Simulation summary

1. gaseous CrO2H(OiPr)⁻, doublet, anion of: hydrido(isopropoxo)dioxochromium: ωB97X-D3(BJ) maximum O–Cr–O valence angle 122 deg